Calculated properties

| Crystal | Case | Functional | Remark | Reaction energy (from the separated reactants to the product) [eV] |
|---|---|---|---|---|
| Si<sub>0.5</sub>Ge<sub>0.5</sub>(100)-(2×1) with its dimer atoms each bearing one Cl | etch step Cl(g) → Cl (on its neighbour Si), with the surface's Ge-Si parted (the first reaction of Cl• near the Ge-Si dimer bond of (*Si)2(*SiCl)GeCl), 1.22 nm² cell, Si site starting with one 2.04 Å bond to Cl and 2.38, 2.39 and 2.46 Å bonds to Ge | r²SCAN+rVV10 | not checked against measurements; a structure isn't fully relaxed; its electronic state is in doubt; one random arrangement of the alloy; without the halogen atom's spin-orbit coupling | -1.67 |